First-principles data

- Al(C₂H₅)₃I(ads) → Al(C₂H₅)₂I(ads) + C₂H₅(ads) on Al-terminated ZrAl3-type ZrAl₃(110): harmonic transition-state theory on rev-vdW-DF2 (remark: this method missed its lab check on barriers; an earlier saddle may be higher; a reactant or product has no intact minimum) 200 °C forward rate constant, log10(k/s⁻¹) 7.3, 300 °C forward rate constant, log10(k/s⁻¹) 8.1, 400 °C forward rate constant, log10(k/s⁻¹) 8.7